First-principles data

| Formula | Symmetry | Case | Functional | Remark | Result |
|---|---|---|---|---|---|
| tetragonal BaTiO3 | P4mm | interstitial Li | HSE06 | the perfect host is probably unstable at 0 K | distance from the Li atom to its nearest neighbour, O (charge +1) 1.91 Å |
| HfZrO4 | P21 | point defect Li_Hf, atomically ordered alloy | r2SCAN | this charge state isn't settled | distance from the Li atom to its nearest neighbour, O (charge +2) 1.91 Å; displacement of the Li atom from the lattice site (charge +2) 0.65 Å |